DFT results

1. Nb$_2$VRe (P2/m, #10), uniaxial strain ε = -1% along [010]: DFT (PBEsol) longest distance from Re to its first shell of neighbours 2.769 Å, mean transverse strain 0.371 %
2. PbSiC$_2$ (P$\bar{4}$m2, #115): r2SCAN+SOC volume 13.9 Å³ per atom
3. scandium aluminate (C2/m, #12), +0.75% (001) biaxial strain: DFT (LDA) theoretical band gap 3.98 eV
4. antimony arsenide (R3m, #160), applied [11$\bar{2}$0]–[0001] shear of +4.5%: DFT (LDA) density of states within about 0.2 eV of the Fermi level 0.084 states/eV per atom, energy relative to the unstrained cell 7.586 meV/atom, shear stress 2.083 GPa
5. K$_2$RbSbCl$_6$ (Fm$\bar{3}$m, #225): DFT (r2SCAN) density 2.253 g/cm³, mean distance to the nearest neighbour 2.954 Å, lattice constant a 11.37 Å, mean distance from the Sb site to its 6 nearest neighbours 2.635 Å
6. beta-HGaO$_2$, +1% (001) biaxial strain: HSE06@PBE theoretical smallest direct gap 4.888 eV [lab value: HGaO2 (α, orthorhombic, Pnma): optical gap 5.27 eV (direct allowed, sol-gel film on quartz annealed at 300 C, UV-VIS absorption)]
7. ordered In$_{0.25}$Al$_{0.75}$Sb (Pm, #6), external pressure of 0.5 GPa: DFT (PBEsol) (remark: doubtful) mean electron effective mass 0.16 electron masses
8. Al$_7$Te$_{10}$ (R32, #155), +0.5% (10$\bar{1}$0) biaxial strain: DFT (PBEsol) (remark: doubtful: the k-points may have missed a band edge, or a crossing of bands) mean electron effective mass 0.73 electron masses
9. OsFe3B8 (Amm2): rev-vdW-DF2 (remark: doubtful: it includes the strain energy of another functional's geometry) formation energy -0.25 eV per atom
10. zinc tin nitride (R$\bar{3}$m, #166), at the lattice parameters of ZnGeN$_2$: DFT (PBE) mean distance to the nearest neighbour 2.141 Å, mean distance from the Sn site to its 6 nearest neighbours 2.136 Å
11. ordered Mg$_{0.25}$Zn$_{0.75}$O (Pmm2, #25), external pressure of 10 GPa: DFT (PBEsol) lattice constant a 3.174 Å, lattice constant b 6.322 Å, lattice constant c 4.434 Å, density 5.308 g/cm³, mean distance to the nearest neighbour 1.929 Å, shortest distance from Mg to its first shell of neighbours 1.917 Å
12. beta-zirconium monosilicide, -2.25% (010) biaxial strain: DFT (r2SCAN) theoretical band gap 0.00 eV [lab value: unstrained ZrSi (B27, Pnma): band gap 0 eV (metallic, no gap)]
13. AgInAsCl (I2$_1$2$_1$2$_1$, #24): DFT (LDA) (remark: doubtful: it includes the strain energy of another functional's geometry) formation energy -0.27 eV per atom
14. La3Ru4Fe4B6 (Fmm2), +3% shear strain between [010] and [100]: PET-OMat-S (machine-learned potential) energy relative to the unstrained cell 2.108 meV/atom, shear stress 1.709 GPa
15. Y2In3BP6 (Cm): DFT (PBE) hole mass (harmonic mean over directions) 0.367 m_e
16. Li2CdSiS4 (I-4), -1% uniaxial strain along [001]: DFT (r2SCAN) energy relative to the unstrained cell 0.184 meV/atom, uniaxial stress, positive in tension -0.264 GPa
17. lead monoxide, two-dimensional crystal: hybrid DFT (HSE06) theoretical band gap 3.48 eV
18. Nb$_4$Co$_7$Cu (P2/m, #10): SevenNet-0 (machine-learned potential) formation energy -0.12 eV per atom
19. BaNiOSe (Cmcm, #63): PET-OMat-S (machine-learned potential) volume 21.4 Å³ per atom
20. SrAl2ZrO6 (R32), at 3 GPa: DFT (PBE) change in volume -1.694 %
21. Li$_8$VO$_6$ (R$\bar{3}$, #148), +0.75% (0001) biaxial strain: PW91 (remark: doubtful) spin polarisation near the Fermi level 98.91 %
22. LiCuBi$_2$S$_6$ (R3, #146), -1.2% (0001) biaxial strain: revPBE density of states within about 0.2 eV of the Fermi level 0.688 states/eV per atom
23. tetragonal strontium stannate (I4/mcm, #140): SevenNet-0+D3(BJ) (machine-learned potential) formation energy -2.39 eV per atom
24. ZnCdAl (P4mm, #99), uniaxial ε_[110] = -3%, ε$_⊥$ = 0: PET-OMat-S (machine-learned potential) energy relative to the unstrained cell 4.395 meV/atom, uniaxial stress, positive in tension -2.619 GPa